rev-vdW-DF2 gives an ordered monolayer of the phosphonic acid C11H23O3P (R-PO(OH)2 → RPO3H* + ½ H2, R = undec-10-enyl) on bare Rh(111) surface (grafting density 4.6 molecules/nm², 2 per simulation cell) a no. of gauche bonds in tails of 0 per cell, an average number of bonds to the surface of 2 per molecule and a mean d(O_mol–Rh_surf) of 2.12 Å.
PBEsol ΔSCF on HSE06 geometries gives an O atom (bonded to 3 Si at 1.74 to 1.96 Å; 4.2 Å from the defect's centre; 1.8 Å into the amorphous SiO2 from the interface) at an O vacancy (charge +2; 5.1 Å into the amorphous SiO2 from the interface) in a stack of SiO₂/Si₃N₄ interface (remark: atoms' shifts narrowly missed their lab check; one small model of the interface; a final state kept from drawing electrons into an empty level) an O 1s chemical shift relative to the same atom in the absence of the defect of 2.71 eV, an O 1s core-level shift in the initial-state approximation, with respect to the same atom in the absence of the defect of 3.22 eV and an O 1s ΔBE, final-state part (with defect minus without, same atom) of -0.51 eV.
ωB97M-V/SMD//B3LYP-D4 predicts that H₃PO₄-mediated Si–Ge bond hydrolysis in Si(GeH₃)₂(OH)–GeH₃ (SiGe cluster model) in water (explicit solvation by 3 extra waters, 1 molar etchant, direct channel, not via an adduct) (remark: this method missed its lab check; ωB97M-V's barriers for Ge and SiGe are far above those from measured etch rates) has a ΔG‡ at 25 °C (maximum rise in G from the reactants or any prior minimum) of 96.5 kJ mol⁻¹, a base-10 logarithm of the per-bond Eyring rate in s⁻¹ at 25 °C and an etchant concentration of 1 mol L⁻¹ of -4.1 and a log10 of the bimolecular Eyring rate constant per bond (L mol⁻¹ s⁻¹, 25 °C, dilute limit) of -4.1.
PBEsol gives in-plane migration of the substitutional Cu plus Ni-site vacancy pair along the Σ3 (111)[11̄0] symmetric tilt boundary of NiAl with the CsCl structure (remark: not checked against measurements) a segregation energy referenced to the identical defect in bulk NiAl (negative values favor segregation) of -0.40 eV.
optB88-vdW//rev-vdW-DF2 gives the Co(CH₂CHCH₂)(CO)₃* + H* → Co(CO)₃* + CH₃CHCH₂* step on Si-terminated CoSi₂(111) bearing a H precoverage of 8.1 atoms per nm² (surface cell area 1.49 nm²) (remark: the same calculation in rev-vdW-DF2 missed its lab check on clean surfaces' barriers; the layer has a lower arrangement that the search missed; the barrier may be far too high, as the path may not begin at the reactant's lowest pose; the clean surface's value is doubtful; only an estimate, as no saddle converged; it binds differently on the clean surface; the clean surface's cell may differ in width) a ΔETS relative to the clean surface (gas-phase reference for both) of 0.11 eV.
r²SCAN predicts that vacancy-assisted calcium migration in cubic Cu (copper) [No. 225] (replacing copper, with a copper-site vacancy as its partner) (remark: not checked against measurements) has a 3D migration barrier of 0.95 eV, a highest saddle-point energy for solute jumps, relative to the most stable solute–vacancy pair of 0.95 eV and an Eb(solute–vacancy), with Eb > 0 for attraction of 0.76 eV.
LC-ωPBE-D3(BJ)/SMD//B3LYP-D4 gives the aqueous cleavage of the Nb-O bond of NbO(OH)2-ONbO(OH)2 (a cluster model of Nb2O5) by OH⁻ (3 further explicit waters, etchant at 1 mol/L, hydrolysis) (remark: this method missed its lab check; includes the metal's uptake of water; the metal may hold too few waters; forms with a further bridge, which can be much lower, were left out) a relative Gibbs energy of the post-reaction complex (25 °C, separated reactants as zero) of -48.6 kJ mol⁻¹.
binary-encounter-Bethe (BEB) theory on G0W0 levels//ωB97X-D3(BJ) gives gaseous La(iPrCp) (name: (isopropylcyclopentadienyl)lanthanum) (remark: not checked against measurements; a ground state's spin is unsure; spin-contaminated) an electron collisional ionisation rate coefficient in a Maxwellian plasma with kT_e = 2 eV of 9.1e-15 m³/s, an electron collisional ionisation rate coefficient in a Maxwellian plasma with kT_e = 3 eV of 3e-14 m³/s, an electron collisional ionisation rate coefficient in a Maxwellian plasma with kT_e = 5 eV of 9.4e-14 m³/s and an electron collisional ionisation rate coefficient in a Maxwellian plasma with kT_e = 10 eV of 3e-13 m³/s.